r2SCAN+rVV10 gives I4mm BaSrTi2O6(110) [perovskite (100)] on F-43m CdS(110) a W_sep of 0.74 J/m², a shortest interatomic distance across the interface of 2.37 Å and a dipole potential step across the interface of -0.81 eV.

r2SCAN+rVV10 gives two-layer Au2Se3O10 (remark: this method failed a lab check: normal stiffness) a normal traction–separation stiffness of 92.9 GPa/nm.

r2SCAN meta-GGA predicts that Ir in Mo at 550 K has a segregation free energy at grain boundaries (ΔF_seg) of -1.272 eV, a grain boundary segregation energy for the lowest-energy site of -1.775 eV and a solute misfit volume of -1.421 Å³.

r2SCAN meta-GGA gives AuZn on β-Ga2O3(001) an interfacial energy σ of 0.80 J/m².